Calculated properties

Within PET-OMat-S (machine-learned potential), tetragonal Cu2InSb [P4/mmm] is found to have a heat of formation of 0.22 eV atom⁻¹.
LiMnPO4 [Pnma] was studied in PBEsol (remark: not the ground state), where its heat of formation equals -2.17 eV atom⁻¹.
cubic LaFe2 [Fd-3m] (spins ferromagnetic) was studied in PBEsol, where its heat of formation equals 0.11 eV atom⁻¹.
Within PET-OMAD-S (machine-learned potential), trigonal Ge3S4Se2 [P-3m1] (remark: doubtful: it includes the strain energy of another functional's geometry) is found to have a heat of formation of -0.21 eV atom⁻¹.
rhombohedral Ta5C2N3 [R-3m] was studied in PBE, where its heat of formation equals -0.80 eV atom⁻¹.
Within WC, trigonal Sn3SSeTe [P3m1] is found to have a heat of formation of -0.39 eV atom⁻¹.
Within PBE, trigonal ZrSiC2 [P3m1] (P3m1 order with 12% unlike pairs) is found to have a heat of formation of -0.10 eV atom⁻¹.
Within SevenNet-l3i5 (machine-learned potential), monoclinic PdPtNi2Si4 [Pm] is found to have a heat of formation of -0.54 eV atom⁻¹.
rhombohedral FeAuNi2 [R-3m] was studied in r2SCAN+rVV10 (remark: doubtful: it includes the strain energy of another functional's geometry), where its heat of formation equals 0.12 eV atom⁻¹.
Within LDA, trigonal MgGe2WO5 [P3m1] (remark: doubtful: it includes the strain energy of another functional's geometry) is found to have a heat of formation of -1.58 eV atom⁻¹.
BiFeO2S [Pmm2] was studied in optB88-vdW (remark: doubtful: it includes the strain energy of another functional's geometry), where its heat of formation equals -0.85 eV atom⁻¹.
Within PBEsol+D3(BJ), rhombohedral AuAlAsI [R3m] is found to have a heat of formation of -0.22 eV atom⁻¹.
Within r2SCAN, orthorhombic ordered Sn0.5Ge0.5HfO4 [Cmm2] (remark: doubtful: it includes the strain energy of another functional's geometry) is found to have a heat of formation of -2.83 eV atom⁻¹.
Within r2SCAN, rhombohedral GaB6P7 [R3m] is found to have a heat of formation of -0.36 eV atom⁻¹.
monoclinic Li2C3 [C2/m] was studied in PBE, where its heat of formation equals 0.23 eV atom⁻¹.
Within LDA, trigonal Pb3Si2C3 [P3m1] is found to have a heat of formation of 0.53 eV atom⁻¹.
Within WC, monoclinic Sn4GeSi7 [Cm] is found to have a heat of formation of 0.16 eV atom⁻¹.
rhombohedral VIn3O6 [R3] was studied in PBEsol, where its heat of formation equals -1.77 eV atom⁻¹.
rhombohedral Zn2HfGeO6 [R3] was studied in MACE-MPA-0 (machine-learned potential), where its heat of formation equals -2.22 eV atom⁻¹.
Within PBE, orthorhombic ordered Sn0.25Ge0.25Si0.5O2 [Amm2] is found to have a heat of formation of -1.97 eV atom⁻¹.
Within PET-OMat-S (machine-learned potential), rhombohedral YSc2In2N5 [R3m] is found to have a heat of formation of -1.01 eV atom⁻¹.
monoclinic ordered Pb3Hg0.5Zn0.5Te4 [P2/m] was studied in PBEsol (remark: doubtful: it includes the strain energy of another functional's geometry), where its heat of formation equals -0.25 eV atom⁻¹.
Within MS2, ScBiFe2O6 [R3] (spins ferromagnetic) (remark: doubtful: it includes the strain energy of another functional's geometry) is found to have a heat of formation of -1.92 eV atom⁻¹.
InAlAsSb [Pmm2] was studied in LDA (remark: doubtful: it includes the strain energy of another functional's geometry), where its heat of formation equals -0.20 eV atom⁻¹.
tetragonal LiSbHf2O6 [I-42m] was studied in PBEsol, where its heat of formation equals -2.65 eV atom⁻¹.
monoclinic CuAlCl4 [P2/m] was studied in optB88-vdW (remark: doubtful: it includes the strain energy of another functional's geometry), where its heat of formation equals -1.32 eV atom⁻¹.
AuYTe2 [R3m] was studied in PW91, where its heat of formation equals -0.77 eV atom⁻¹.
Within PBEsol, rock-salt SiC [Fm-3m] is found to have a heat of formation of 0.38 eV atom⁻¹. Experiment gives SiC (3C, F-43m) a formation enthalpy of -66.9 kJ/mol (300 K).
Within PBEsol, cubic TaMnNiAl [F-43m] is found to have a heat of formation of -0.32 eV atom⁻¹.
trigonal BaMg2Bi2 [P-3m1] was studied in PBEsol, where its heat of formation equals -0.65 eV atom⁻¹.
Cd5S3Se2 [R3m] was studied in LDA, where its heat of formation equals -0.62 eV atom⁻¹.
trigonal TaWS3Se [P3m1] was studied in rev-vdW-DF2, where its heat of formation equals -0.97 eV atom⁻¹.